[r2SCAN meta-GGA] manganese tetraboride (MnB₄) (Pnnm, No. 58), absolute temperature 300 K: median mean free path of heat-carrying phonons = 120 nm, κ-weighted median phonon speed = 6.7 km s⁻¹, median lifetime of heat-carrying phonons = 17 ps